Calculated properties

r²SCAN run on monoclinic Ru2SrTe5 [P2_1/c] finished: density = 7.01 g/cm³, energy above competing phases = 125 meV/atom, cohesive energy = 3.90 eV/atom
r²SCAN run on Co6PdPt [Fm-3m] finished: bulk modulus = 204 GPa
r²SCAN run on tetragonal Mn2CoLiS4 [I-42m], (001)-oriented surface finished: work function = 5.9 eV
r²SCAN run on Mn2Co4Ga [R-3m] (remark: the magnetic order is undecided) finished: magnetic moment = 1.6 μB/atom